First-principles data

amorphous InGaZnO4, O atom (neighbours Ga at 1.87 Å (which has 4 O), Zn at 1.94 Å (5 O), Zn at 2.07 Å (4 O)), undefected host, quenched structure no. 5
functional: LAK ΔSCF on r2SCAN geometries
remark: not checked against measurements; a learned potential made the glass
O 1s core-level shift (CLS) from the mean O binding energy in the pristine film: -0.75 eV